At the r2SCAN molecular dynamics level, one impact of a neutral 50 eV Ar atom on α-quartz SiO$_2$(0001) with 9.7 geminal silanols per nm² (incident along the normal, aimed at a point 0.1 Å from the highest Si atom, on a line that passes 1.36 Å from O at the top and 1.42 Å from O 0.2 Å below the top, slab at 0 K, depths below the host's highest atom, negative above it) (remark: the total energy wasn't well conserved; one trajectory, not a mean) shows a ΔPE at 36 fs of 20.63 eV, a ΔPE at 59.4 fs of 29.00 eV, a ΔPE at 82 fs of 31.49 eV, a ΔPE at 104.8 fs of 33.18 eV, a ΔPE at 127.7 fs of 30.63 eV and a ΔPE at 149.6 fs of 27.75 eV.